Calculated properties

Within PET-OMat-S+D3(BJ) (machine-learned potential), In3Ga3Sb5P (space group Cm) is found to have a longitudinal wave velocity of the polycrystalline aggregate of 3.799 km/s, a S-wave velocity of the polycrystalline material of 2.067 km/s and a ΘD (elastic) of 220.4 K.